Calculated properties

ReCaF6 (R-3, #148), -2% (11-20) biaxial strain; PET-OMat-S (machine-learned potential); volume: 17.9 Å³ per atom